| Formula | Space group | Case | Method | Remark | Result |
|---|---|---|---|---|---|
| FeIr2Rh5 | I4/mmm | - | r²SCAN+SOC | - | magnetic anisotropy constant 0.44 MJ/m³; magnetic anisotropy energy 0.30 meV per magnetic atom |
| IrNi7Pt4 | P-3m1 | - | r2SCAN | - | mean Bader basin volume (Ni) 10.8 Å³; mean Bader basin volume (Ir) 15.2 Å³; mean Bader basin volume (Pt) 15.8 Å³ |
| BaGeO6Te | P-6c2 | Ge-on-Te antisite (Ge_Te), defect formation energy minimized over growth conditions | r²SCAN with HSE06 band edges | further charges may be stable | formation energy with Fermi level at valence band top (charge +1) 2.44 eV |
| Ba2Au6GeSi | C2/m | - | r2SCAN | - | field gradient Vzz (Ge) 0.69 ×10²¹ V/m²; field gradient's asymmetry (Ge) 0.20 |
| Pb2V2O5(SeO3)2 | P-1 | on the r2SCAN structure | evGW0 | - | calculated least direct gap 4.57 eV |
| Sc2Mg3Fe2 | Cmmm | - | r²SCAN+SOC | - | magnetic anisotropy constant 0.38 MJ/m³; magnetic anisotropy energy 0.17 meV per magnetic atom |
| Ruddlesden–Popper Ba3O7Sn2 | - | native Ba interstitial (Ba_i), defect formation energy minimized over growth conditions | r²SCAN with HSE06 band edges | further charges may be stable | formation energy with Fermi level in mid gap 2.97 eV |
| AuGa2Pd | P21/m | Mössbauer signal from 197Au nuclei | r2SCAN | - | quadrupole splitting (Au) -0.74 mm/s; field gradient Vzz (Au) -6.41 ×10²¹ V/m²; field gradient's asymmetry (Au) 0.76 |